Calculated properties

orthorhombic Sr$_3$Fe$_2$B$_4$C$_4$AsP (Pcca)
functional: PBEsol+DMFT at 600 K with a fixed double counting, paramagnetic
energy gap from paramagnetic DMFT: 0.0 eV
mass renormalisation factor within DMFT: 2.43
Sommerfeld parameter γ per f.u. in dynamical mean-field theory (DMFT): 22.3 mJ/(mol K²)
largest equal-time local moment ⟨m_z²⟩^(1/2) from dynamical mean-field theory (DMFT): 2.18 μ_B
maximum single-axis long-lived local moment of the paramagnetic phase from DMFT: 1.31 μ_B

monoclinic CrFe$_3$As$_3$ (chromium iron arsenide) (C2/m)
functional: r2SCAN+rVV10
calculated density: 7.23 g/cm³
ΔE vs. competing phases: 97 meV per atom
cohesion energy: 4.06 eV/atom
DOS(E$_F$): 0.48 per eV per atom